Simulation summary

compound  space group  system  theory  remark  result
bare (0001) face of beta-Si3N4  -  surface Si atom (bonded to 3 N, and to O of the adsorbate; 0.3 Å below the adsorbate-free surface's top heavy atom; Si-N 1.61 to 1.78 Å, Si-adsorbate O 1.83 Å) beside intact adsorbed hexafluoroacetylacetone (enol), at a coverage of 0.67/nm²  HSE06 ΔSCF on r2SCAN+rVV10 geometries  its lab check passed, but had no case like this; the surface is metastable, as it has a lower form; at best metastable, as a reacted form is lower  EB(Si 2p3/2) (adsorbate-free surface E_vac = 0, calibrated to one experimental line) 107.42 eV; Si 2p3/2 CLS relative to the substrate component 0.61 eV
antipolar Pbca phase of Hf0.75Zr0.25O2 with Ga substituted on 12.5% of the cation sites and 3.12% of the O sites vacant for charge compensation  -  zero pressure, one Hf21Zr7Ga4O62 SQS  r²SCAN  not checked against measurements  ΔE relative to the polar Pca2_1 phase 22.4 meV per formula unit
hydroxylated (001) surface of anatase TiO2 with 4.7 terminal OH groups per nm²  -  Zr atom (bonded to 4 Cl, and to 3 O of the surface) of intact adsorbed ZrCl4, at a coverage of 0.78/nm²  HSE06 ΔSCF on r2SCAN+rVV10 geometries  not checked against measurements; the real surface's full reconstruction is left out; less sure for a transition metal in a compound  shift in Zr 3d5/2 core ionisation energy relative to zirconium attached to 4 Cl in ZrCl4 gas -1.41 eV
deposition of MoSi2(s) from MoCl4(g) and 10/3 SiH3N(CH3)2(g) releasing 4/3 SiCl3N(CH3)2(g), 2 CH3NCH2(g) and 6 H2(g)  -  -  CCSD(T) with measured sublimation enthalpies and rev-vdW-DF2's formation energy of the solid  -  reaction enthalpy at 298 K -3.54 eV
zero-bias junction of FE HfO2(001) (Pca2_1) with O-terminated IrO2(100) on both sides  -  8 cation planes thick, rutile IrO2 strained to fit the film, abrupt single-domain model, polarization counted from cubic fluorite, polarized from bottom to top, with one O moved from the film's outermost layer into the electrode at the top interface, one per 79 Å², neutral cell  r2SCAN+rVV10  not checked against measurements; the electrode is strained by up to 5.1%; the film became distorted at an interface  Bader electron transfer from the defect to the bottom electrode atoms -0.05; electrons transferred from defect to top-electrode atoms (Bader) 0.56; net Bader charge of the moved O -0.44 e; d_pen of the moved O past the electrode's first metal plane 1.90 Å
monoclinic HfO2  P21/c  C on O's site next to Nb on Hf's site, charge -2, spin 1/2, on the O site with 4 Hf at a mean 2.20 Å, about C1 symmetry, nucleus: C with 1 Nb at 1.99 Å and 3 Hf at 2.15 to 2.20 Å, part of the defect, 1.99 Å from the atom with the most spin  HSE06  -  ¹³C isotropic hyperfine parameter a_iso -13.1 MHz; ¹³C anisotropic hyperfine parameter b (A∥ = a + 2b) -2.99 MHz; net unpaired spin inside the atomic Voronoi polyhedron 0.000 electrons; s-projected spin magnetization within the atom's PAW sphere -0.002 electrons; p-orbital spin population in the atom's PAW sphere -0.011 electrons
a Ga vacancy near the interface of Al2SiO5 on GaN(0001)  -  3.5 Å into the GaN from interface 1, the Ga face, (0001), of GaN against Al2SiO5, at a site bonded to 4 N  r²SCAN  one site in one model; the defect moves or rebonds away from this site; includes a wider rearrangement of the stack; not converged with the cell's size; the same calculation in HSE06 missed its lab check  thermodynamic charge transition level ε(+3/+2) referenced to the GaN valence band maximum 0.94 eV; thermodynamic charge transition level ε(+2/-2) referenced to the GaN valence band maximum 1.36 eV
Nb at the coincidence-lattice interface between Cu(111) and Si-terminated 3C-SiC(111)  -  site of lowest segregation energy, one solute atom per 0.72 nm², near-coincidence match of 13:9 surface cells, in-plane rotation 13.9°, misfit accommodated by straining SiC -1.4% and -1.4%  r²SCAN  an idealized interface, with no sites tried inside the SiC  r_min(Nb–C) measured from the solute 2.53 Å; r_min(Nb–Cu) measured from the solute 2.57 Å; r_min(Nb–Si) measured from the solute 2.66 Å; net atomic charge of the Nb solute (Bader) 1.10 e; volume of the Voronoi polyhedron around the Nb solute 13.0 Å3
Si vacancy near the interface of nitrided SiO2 on Si(110)  -  Si side of interface 1, 2.7 Å in, site bound to 4 Si  HSE06  one site in one model  total spin moment in charge state -1 1 μ_B; d_min(Si–Si) across the vacancy, q = -1 2.60 Å; max. Hirshfeld spin per atom (Si, q = -1) 0.22 μ_B
titanium (Ti)  P63/mmc  freestanding 3.01-nm-thick (0001)-oriented thin film, thickness of 13 atomic planes  r²SCAN  magnetic here, unlike the bulk, perhaps spuriously  separation of atomic planes 1 and 2 from the top after relaxation 2.198 Å; separation of atomic planes 2 and 3 from the top after relaxation 2.405 Å; separation of atomic planes 3 and 4 from the top after relaxation 2.285 Å
As substituting for Si at the coincidence interface of Pnma NiSi(010) with Ta-terminated WC-type TaN(0001)  -  solute coverage 1 atom per 1.42 nm², 5:19 coincidence cell, 7.4° rotation, TaN strained 3.5% and -3%  RPBE  the same calculation in r2SCAN missed its lab check; an idealized interface, with no sites tried inside the TaN; the conductor would break within itself first  Rice-Wang strengthening energy per solute atom (positive = strengthening, negative = embrittling), solute remaining on the TaN surface -2.50 eV
α-cristobalite SiO2(101) with 4.9 single silanols per nm²  -  reaction O-SiH2(NHtBu)* + N2O → O-SiH(NHtBu)(OH)* + N2 (oxidant's insertion; following O-H* + SiH2(NHtBu)2 → O-SiH2(NHtBu)* + tBuNH2; the grafted Si is bonded to one O of the surface), 1.63 nm² cell  transition-state theory on r2SCAN+rVV10  not checked against measurements; a lower path may exist  lg(k/s⁻¹) for passage over the barrier from the adsorbed state at 300 °C -4.4; lg(k/s⁻¹) for passage over the barrier from the adsorbed state at 400 °C -1.8
copper (Cu)  Fm-3m  cleavage along a (111) plane doped with In at Cu sites, indium sheet concentration 6.03/nm², equivalent to 1 in every 3 primitive planar cells, neutral supercell, split at an interlayer distance of 2.06 Å  PBEsol on rescaled r2SCAN geometries  the same calculation in r2SCAN missed its lab check  change in relaxed work of separation per In atom (bulk-to-surface segregation energy, negative if embrittling) -1.22 eV; relative shift of the relaxed separation work from the pure-crystal value -36.2 %
gallium zinc oxide (amorphous, 1 Ga per 5 Zn)  -  O atom (bonded to 4 Zn; 3.42 Å from the defect) at an O vacancy holding one H (charge -1; as H on metal; the missing O was bonded to 1 Ga and 3 Zn; nearest metals Ga at 1.7 Å, Zn at 1.8 Å, Zn at 2.3 Å, Zn at 2.6 Å and Zn at 3.1 Å)  LAK on r2SCAN geometries  such values missed their lab check; a learned potential made the glass; it may ionize in a larger cell; metals trap two of the electrons, and in HSE06 such forms are almost never as stable as charge +1  oxygen-17 quadrupolar coupling C_Q -1.52 MHz
conversion of adsorbed HCHO to adsorbed CH2 plus adsorbed oxygen on Ir(111) covered beforehand by 1.9 hfac per nm²  -  1.61 nm² cell, hfac: hexafluoroacetylacetonate  harmonic transition-state theory on rev-vdW-DF2  this method missed its lab check on clean surfaces' barriers  log10 of the rate constant of the forward reaction in s⁻¹ at 200 °C 1.1; log10 of the rate constant of the forward reaction in s⁻¹ at 300 °C 3.3; log10 of the rate constant of the forward reaction in s⁻¹ at 400 °C 4.9; log10 kb (s⁻¹ per site, unit coverages) at 300 °C 1.9
Pd/TaC(100) (single adatom, bare surface)  -  -  rev-vdW-DF2  the same calculation in r2SCAN+rVV10 missed its lab check on barriers  hopping barrier along the easiest diffusion direction 0.356 eV
Al(C2H5)F(ads) → AlF(ads) + C2H5(ads) on Al-terminated ZrAl3-type ZrAl3(110)  -  -  harmonic transition-state theory on rev-vdW-DF2  this method missed its lab check on barriers  log10 of the rate constant of the forward reaction in s⁻¹ at 200 °C 7.8; log10 of the rate constant of the forward reaction in s⁻¹ at 300 °C 8.6; log10 of the rate constant of the forward reaction in s⁻¹ at 400 °C 9.3; log10 kb (s⁻¹ per site, unit coverages) at 300 °C 12.5
V_O with added N near the a-ZrO2/a-Al2O3 interface  -  a-Al2O3 side of interface 1, d = 0.1 Å  HSE06  one site in one model; the glass itself may hold the carrier; the passivant doesn't stay bonded at the defect; a nearby site is lower; a lower state of another sort isn't counted; includes a wider rearrangement of the stack; an unsure charge correction; its depth differs with its charge; this method missed its lab check  (+5/+4) charge transition level above the VBM of amorphous ZrO2 0.96 eV
clean Ge(100)-p(2×2) with buckled dimers  -  reacted H2Se (split into HSe (on Ge) and H (on Ge)), at a coverage of 0.78/nm²  r2SCAN on r2SCAN+rVV10 geometries  other products may be lower  vacuum level with the adsorbate relative to that of the adsorbate-free surface 0.19 eV
reactant adduct in the vapor-phase ligand-exchange step ZrH2F2 + AlH3 → ZrH3F + AlH2F  -  in the singlet electronic state  ωB97M-V//ωB97X-D3(BJ)  not checked against measurements  ΔH(298 K) relative to separated reactants -156.3 kJ mol⁻¹
corundum (alumina)  -  nearest-neighbor N_O–Hf_Al pair, charge -1, spin 1/2, about C1 symmetry, nucleus: Al with 6 O at 1.85 to 2.00 Å, 3.46 Å from the atom with the most spin  HSE06  -  e²qQ/h of ²⁷Al -6.13 MHz; η_EFG 0.34; net unpaired spin inside the atomic Voronoi polyhedron 0.005 electrons; s-projected spin magnetization within the atom's PAW sphere 0.002 electrons; p-orbital spin population in the atom's PAW sphere 0.002 electrons; d-orbital spin population in the atom's PAW sphere 0.001 electrons
N on O's site near the interface of SiO2 on Si3N4  -  5.2 Å into the amorphous SiO2 from interface 2, at a site bonded to 2 Si  HISS  one site in one model; not converged with the cell's size; the same calculation in HSE06 missed its lab check  (0/-1) charge transition level above the VBM of amorphous Si3N4 1.60 eV
gaseous AlMe3(py)  -  name: trimethyl(pyridine)aluminium  binary-encounter-Bethe (BEB) theory on G0W0 levels//ωB97X-D3(BJ)  not checked against measurements  total EI cross section (70 eV) 26.8 Å²; total EI cross section (100 eV) 25.7 Å²; total EI cross section (200 eV) 20.0 Å²; total EI cross section (500 eV) 11.6 Å²; total EI cross section (1000 eV) 6.96 Å²
aluminum antimonide (AlSb)  F-43m  Fe_i center, neutral charge state, spin moment 2 μB, defect density 1×10²⁰ cm⁻³  PBEsol (partly with r2SCAN force constants) + T-matrix and Boltzmann transport  the same calculation in r2SCAN missed its lab check; leaves out scattering by the defect's spin or reorientation  κph at T = 200 K 35.0 W/m·K; κph at T = 400 K 19.0 W/m·K; κph at T = 600 K 12.8 W/m·K
luzonite Ga3AlAs4  P-43m  Be on Ga's site, an ordered alloy  DD-RSH-CAM  this method missed its lab check  maximum stable charge state 0.00 e; q_min (lowest stable charge state) -1 e
beta-gallium oxide  C2/m  nearest-neighbor N_O–Fe_Ga pair, charge +1, spin 5/2, on the Ga site with 6 O at a mean 2.00 Å and the O site with 3 Ga at a mean 1.87 Å, about Cs symmetry, nucleus: Fe with 5 O at 1.94 to 2.13 Å and 1 N at 2.09 Å, part of the defect and with the most spin  PBEsol on HSE06 geometries  transition-metal guests' couplings missed their lab check; the orbital term is left out, and may be large  A_iso(⁵⁷Fe) -15.8 MHz; iron-57 axial hyperfine constant (A∥ − A_iso)/2 -0.43 MHz
interstitially incorporated Pd in amorphous Si3N4  -  charge state +2, averaged over the lowest-energy site in each cell  r²SCAN  this method missed its lab check; a learned potential made the glass; the guest binds to a flaw of the glass in some cells  distance from Pd to its nearest neighbor 1.99 Å
cleavage of the In–O bond of the indium silicate cluster model In(OH)2(H2O)-OSi(OH)3 by HF2⁻ in water  -  3 additional explicit water molecules, 1 M etchant, pathway in which the metal first binds the incoming group  LC-ωPBE-D3(BJ)/SMD//B3LYP-D4  this method missed its lab check; includes the metal's uptake of water; the metal may hold too few waters; forms with a further bridge, which can be much lower, were left out  ΔG of INT3 vs. separated reactants (bond intact, new ligand other than H2O on the metal, 25 °C) -42.4 kJ mol⁻¹; fourth transition-state free energy with respect to infinitely separated reactants (indium–oxygen bond cleavage, 25 °C) -25.8 kJ mol⁻¹; Gibbs energy ΔG of the post-reactive complex relative to the reactants at infinite separation (25 °C) -47.3 kJ mol⁻¹
wurtzite AlN  P63mc  Hf on Al's site next to a vacancy of N, charge +1, spin 1/2, about Cs symmetry, nucleus: Al with 4 N at 1.87 to 1.90 Å, 5.34 Å from the atom with the most spin, mean of 2 alike  DD-PBE0 on HSE06 geometries  rough, as it's sensitive to the k-mesh; the isotropic part lacks core polarization  ²⁷Al Fermi contact coupling A_iso 10.9 MHz; axial part b of the aluminum-27 hyperfine interaction (A∥ = A_iso + 2b) 1.59 MHz
SiH4 adsorbed on Si-terminated NbSi2(10-12) precovered with 5.2 I per nm²  -  periodic surface cell of 1.53 square nanometres  rev-vdW-DF2  this method missed its lab check on clean surfaces; the layer rearranges into a higher form than its reference, and a lower one may exist  Ead (negative = bound) -0.35 eV
polar orthorhombic (Pca21) HfO2 with Y on 3.12% of the cation sites and H on 1.56% of the anion sites  -  stress-free, one quasi-random Hf31YO63H cell, lowest unconstrained path found for polarization reversal in 32 formula units  r2SCAN+rVV10  not checked against measurements  activation barrier for ferroelectric switching 61.5 meV per formula unit
(OH + H)/Si0.5Ge0.5(100) (Si–OH and Ge–H on each dimer, alternate sides of the row)  -  W atom (in F5W; bonded to 5 F, and to O of the surface) of the adsorbed product of the step O-H* + WF6 → O-WF5* + HF, at a coverage of 0.82/nm²  r2SCAN ΔSCF on r2SCAN+rVV10 geometries  not checked against measurements; one random arrangement of the alloy; the product may have lower forms; less sure for a transition metal in a compound  ΔBE_initial(W 4f7/2) vs. W bonded to 6 F in WF6(g) -1.69 eV